DFT results

crystal, symmetry, theory, mean atomic volume [Å3/atom]
Ba1 Cd2 P2, #164, PET-OMAD-S (machine-learned potential), 24.8